Simulation summary

[r2SCAN meta-GGA] Mg11Tm3 (100) surface in Immm, No. 71: work function Φ = 3.8 eV
[r2SCAN meta-GGA] BaPt3Zn2 (11-21) surface in P6/mmm, No. 191: work function Φ = 3.7 eV